Simulation summary

A nanosheet of GaSe (gallium selenide) was studied in vdW-DF-cx, where its computed bandgap energy equals 2.10 eV.
Within DFT (PBEsol), a nanosheet of SnO2 (tin dioxide) (bilayer, parallel stacking, O above subsurface O) is found to have a computed bandgap energy of 2.27 eV.
Within HSE06 hybrid DFT, a nanosheet of PbBi2Te4 (parallel bilayer, Te-on-Bi stacking) is found to have a computed bandgap energy of 1.14 eV.
Within DFT (PBE), Hf2GeSiS2 (space group P-4m2, No. 115) is found to have a computed bandgap energy of 0.00 eV.
A nanosheet of SnS2 (tin disulfide) was studied in HSE06@PBE, where its computed bandgap energy equals 2.37 eV.
Within HSE06 hybrid DFT, CuPt-ordered GaAlAs2 is found to have a computed bandgap energy of 1.49 eV.
Within DFT (PBEsol), RbKNb2O6 (space group P4mm, No. 99) (1/1 superlattice) is found to have a computed bandgap energy of 1.46 eV.
A nanosheet of Bi2Te3 (bismuth telluride) (double layer, interlayer rotation 180°, Te at the Bi top site) was studied in PBE+D3(BJ), where its computed bandgap energy equals 0.63 eV.
Li3PSe4 (space group I-42m) was studied in HSE06@PBE, where its computed bandgap energy equals 2.86 eV.
NaLaTiSnO6 (space group P4mm, No. 99) (1/1 superlattice) was studied in DFT-LDA, where its computed bandgap energy equals 1.83 eV.
Within HSE06@PBE, K2PtC2 (space group P-3m1) is found to have a computed bandgap energy of 1.70 eV.
Within HSE06@PBE, InAlAsP (space group Pmm2, No. 25) is found to have a computed bandgap energy of 1.78 eV.
Within r2SCAN meta-GGA, VCrMo2N4 (space group P-3m1) (1 + 1 superlattice) (remark: doubtful) is found to have a computed bandgap energy of 0.00 eV.
A nanosheet of In2TeSe was studied in DFT-LDA, where its computed bandgap energy equals 1.01 eV.
Within HSE06@PBE, TaNbN2 (space group Imm2) (1 + 1 superlattice) is found to have a computed bandgap energy of 0.90 eV.
Within PBE+D4, a nanosheet of Bi2Se3 (bismuth selenide) is found to have a computed bandgap energy of 0.94 eV.
Within DFT (PBEsol), ZnCdTe2 (space group P-4m2) is found to have a computed bandgap energy of 0.83 eV.
A nanosheet of GeSb2Se4 was studied in DFT (PBE) (remark: doubtful: the gap is so narrow that the bands may be crossed or inverted), where its computed bandgap energy equals 0.09 eV.
Sb3AlAs2P2 (space group Pm, No. 6) (2/2 superlattice) was studied in DFT (PBE), where its computed bandgap energy equals 0.00 eV.
Within GW (G₀W₀@PBE), zinc-blende gallium phosphide is found to have a computed bandgap energy of 2.09 eV. Experimentally, GaP (F-43m) has a band gap of 2.26 eV (zinc blende, indirect).
In3GaTeSeS2 (space group P3m1) (2 + 2 superlattice) was studied in optB86b-vdW (remark: doubtful: the gap is so narrow that the bands may be crossed or inverted), where its computed bandgap energy equals 0.05 eV.
Cd3ZnS2TeSe (space group Pm, No. 6) (3/3 superlattice) was studied in DFT (PBE), where its computed bandgap energy equals 0.00 eV.
Within HSE06 hybrid DFT, a nanosheet of BiSbTe3 (bilayer, 0° twist, Te atop Te) is found to have a computed bandgap energy of 0.97 eV.
Within SCAN, a nanosheet of InSe (indium monoselenide) (2L, θ = 180°, Se-over-hollow registry) is found to have a computed bandgap energy of 1.27 eV.